First-principles data

| crystal | system | functional | remark | result |
|---|---|---|---|---|
| the gas-phase reaction MoO2(acac)2 + SiH(NH2)3 → MoH(O)2(acac) + Si(NH2)3(OC(CH3)(CHC(O)(CH3))) | second reactant: a molecular model of a hydride on nitride; surface modeled: silicon nitride; acac: acetylacetonate | ωB97X-D3(BJ) (ωB97X-V for some structures) | - | activation entropy at 298 K and 1 bar (from separated reactants, singlet path) -196.9 J/(mol K); zero-point contribution to the activation enthalpy (from separated reactants, singlet path) 1.3 kJ/mol |
| the gas-phase silylation MoH2Cp2 + Si2Cl6 → MoH(SiCl3)Cp2 + SiHCl3 | - | ωB97X-D3(BJ) | - | activation entropy at 298 K and 1 bar (from separated reactants, singlet path) -198.5 J/(mol K); zero-point contribution to the activation enthalpy (from separated reactants, singlet path) 3.1 kJ/mol |
| gas-phase protolysis WHCp2(OH) + H2O → WCp2(OH)2 + H2 | - | ωB97X-D3(BJ) | - | activation entropy at 298 K and 1 bar (from separated reactants, singlet path) -134.0 J/(mol K); zero-point contribution to the activation enthalpy (from separated reactants, singlet path) -5.8 kJ/mol |
| gas-phase ligand exchange Ti(N(CH3)2)4 + Al(CH3)2Cl → Ti(N(CH3)2)3Cl + Al(N(CH3)2)(CH3)2 | - | ωB97X-D3(BJ) | - | activation entropy at 298 K and 1 bar (from separated reactants, singlet path) -221.4 J/(mol K); zero-point contribution to the activation enthalpy (from separated reactants, singlet path) 10.8 kJ/mol |
| gas-phase addition reaction of RuOF4 with HBr giving Ru(OH)BrF4 | - | ωB97X-D3(BJ) | spin-contaminated | activation entropy at 298 K and 1 bar (from separated reactants, triplet path) -124.5 J/(mol K); zero-point contribution to the activation enthalpy (from separated reactants, triplet path) -6.0 kJ/mol |
| gas-phase ligand exchange W((CH3)3CN)2(N(CH3)2)2 + SiH2Cl2 → W((CH3)3CN)2(N(CH3)2)Cl + SiH2ClN(CH3)2 | - | ωB97X-D3(BJ) | - | activation entropy at 298 K and 1 bar (from separated reactants, singlet path) -231.5 J/(mol K); zero-point contribution to the activation enthalpy (from separated reactants, singlet path) 11.4 kJ/mol |
| gas-phase ligand exchange between Mo(CH3)F5 and Al(CH3)3 to form Mo(CH3)2F4 and Al(CH3)2F | - | ωB97X-D3(BJ) (ωB97X-V for some structures) | - | activation entropy at 298 K and 1 bar (from separated reactants, singlet path) -193.9 J/(mol K); zero-point contribution to the activation enthalpy (from separated reactants, singlet path) 5.6 kJ/mol |
| gas-phase proton-transfer reaction Al(CH3)2Cl + PH3 → Al(CH3)2(PH2) + HCl | - | ωB97X-D3(BJ) | - | activation entropy at 298 K and 1 bar (from separated reactants, singlet path) -153.0 J/(mol K); zero-point contribution to the activation enthalpy (from separated reactants, singlet path) -2.3 kJ/mol |